Zn-In compound Zn₅In [P4/mmm] by r²SCAN -> real permittivity ε′ at 633 nm -27, imaginary part of the dielectric constant at a wavelength of 633 nm 19
yttrium iridium phosphide YIrP [P6₃/mmc] by r²SCAN -> real permittivity ε′ at 633 nm -2.5, imaginary part of the dielectric constant at a wavelength of 633 nm 9.4
LiGe [I41/amd] by r²SCAN -> real permittivity ε′ at 633 nm 2.2, imaginary part of the dielectric constant at a wavelength of 633 nm 26
Mg-Zn-In compound Mg₈ZnIn₅ [I4̄] by r²SCAN -> real permittivity ε′ at 633 nm -31, imaginary part of the dielectric constant at a wavelength of 633 nm 19
Sr-Ni compound SrNi₃ [R3̄m] by r²SCAN -> real permittivity ε′ at 633 nm -2.9, imaginary part of the dielectric constant at a wavelength of 633 nm 13
Sr3Fe2ZrO9 [P-3m1] by r2SCAN+U -> real permittivity ε′ at 633 nm 1.9, imaginary part of the dielectric constant at a wavelength of 633 nm 2.8
Sr-Pd-Au compound Sr₂Pd₂Au [Immm] by r²SCAN -> real permittivity ε′ at 633 nm -3.0, imaginary part of the dielectric constant at a wavelength of 633 nm 12
aluminum carbide Al₃C [R3̄m] by r²SCAN -> real permittivity ε′ at 633 nm -5.9, imaginary part of the dielectric constant at a wavelength of 633 nm 19
Ca-Ir-In compound Ca₃IrIn [Fmmm] by r²SCAN -> real permittivity ε′ at 633 nm -6.8, imaginary part of the dielectric constant at a wavelength of 633 nm 13
lithium platinum phosphide Li₃Pt₂P [I4₁/amd] by r²SCAN -> real permittivity ε′ at 633 nm 3.0, imaginary part of the dielectric constant at a wavelength of 633 nm 21
Sc-Cu-Zn compound ScCu₆Zn₆ [Immm] by r²SCAN -> real permittivity ε′ at 633 nm -16, imaginary part of the dielectric constant at a wavelength of 633 nm 13
Ca-La-Cu-Ag compound CaLaCuAg [F4̄3m] by r²SCAN -> real permittivity ε′ at 633 nm 0.31, imaginary part of the dielectric constant at a wavelength of 633 nm 7.3
yttrium chromium zinc carbide Y₂CrZnC [P4/mmm] by r²SCAN -> real permittivity ε′ at 633 nm 6.7, imaginary part of the dielectric constant at a wavelength of 633 nm 16
Ca-Zn-Al compound CaZn₆Al [P4/mmm] by r²SCAN -> real permittivity ε′ at 633 nm -17, imaginary part of the dielectric constant at a wavelength of 633 nm 17
Ti2CuBi3 [P-4m2] by r²SCAN -> real permittivity ε′ at 633 nm 12, imaginary part of the dielectric constant at a wavelength of 633 nm 25
Hf-Co-Ir compound Hf₂CoIr [Fm3̄m] by r²SCAN -> real permittivity ε′ at 633 nm 9.5, imaginary part of the dielectric constant at a wavelength of 633 nm 27
HfSbAs [P4/nmm] by r²SCAN -> real permittivity ε′ at 633 nm 9.6, imaginary part of the dielectric constant at a wavelength of 633 nm 29
scandium vanadium silicide ScVSi [P4/nmm] by r²SCAN -> real permittivity ε′ at 633 nm 4.1, imaginary part of the dielectric constant at a wavelength of 633 nm 22
sodium vanadium telluride NaVTe₂ [C2/m] by r2SCAN+rVV10 -> real permittivity ε′ at 633 nm 8.2, imaginary part of the dielectric constant at a wavelength of 633 nm 4.5
Y4Ge2N [I4/mmm] by r²SCAN -> real permittivity ε′ at 633 nm 7.8, imaginary part of the dielectric constant at a wavelength of 633 nm 14
Fe-Zn compound Fe₄Zn [I4/m] by r²SCAN -> real permittivity ε′ at 633 nm -4.6, imaginary part of the dielectric constant at a wavelength of 633 nm 16
Mg-Zn-Ga compound Mg₂Zn₃Ga₄ [Fmmm] by r²SCAN -> real permittivity ε′ at 633 nm -42, imaginary part of the dielectric constant at a wavelength of 633 nm 26
tetragonal SrCrO₃ [P4/mmm] by r2SCAN+U -> real permittivity ε′ at 633 nm 4.4, imaginary part of the dielectric constant at a wavelength of 633 nm 1.7
Sc-Cu-Ga compound Sc₃Cu₂Ga₉ [Immm] by r²SCAN -> real permittivity ε′ at 633 nm 2.5, imaginary part of the dielectric constant at a wavelength of 633 nm 34